Computed values

With HSE06@PBE, we obtain for pyrochlore Ca2Ta2O7 (+1.5% biaxial strain in the (111) plane) a calculated energy gap of 4.28 eV.
Calculations on lead tin titanium oxide (Pb2SnTiO6) [#99] with PBE yield a calculated energy gap of 2.29 eV.